{"formula": "Pt₄Ni₅", "case": "thin film exposing the (100) face, approx. thickness: 8 Å, orientation: {110} (parent cubic basis), substitution: Fe for outermost Ni", "xc": "r²SCAN", "work function [eV]": 4.35}
{"formula": "ordered MgS₀.₅Se₀.₅", "sg": "I4̄2d", "case": "(110) facet, 8.2 Å slab", "xc": "GGA-PBEsol", "electron affinity [eV]": 3.39}
{"formula": "VO₂(R)", "case": "vanadium-site phosphorus (P_V), 1 of 8 replaced", "xc": "r²SCAN", "substitution energy [eV]": 1.85}
{"formula": "In₃Se₂", "sg": "R3̄m", "xc": "r²SCAN+rVV10+SOC", "density of states within about 0.4 eV of the Fermi level [states/eV per atom]": 0.253}